low quartz (SiO2), V_O–Mg_Si center; HSE06 (remark: the host may rearrange around Mg_Si(0)); binding energy (positive if they attract) (Mg_Si(0) + v_O(0) → Mg_Si–v_O(0)): 5.62 eV